Task: estimate the ωB97M-V/C-PCM//B3LYP-D4 result for the aqueous cleavage of the Ge-Ge bond of GeH2(GeH3)-GeH3 (a cluster model of germanium) by H2F3⁻ (3 further explicit waters, etchant at 1 mol/L, direct path with no adduct) (remark: this method missed its lab check).
Answer: free energy of the pre-reaction complex with respect to the isolated reactants at 25 °C 44.2 kJ mol⁻¹, ΔG‡ relative to separated reactants (Ge-F forming, Ge-Ge breaking, 3 H transfers, 25 °C) 167.5 kJ mol⁻¹ and ΔG(separated reactants → product complex) at 25 °C 41.1 kJ mol⁻¹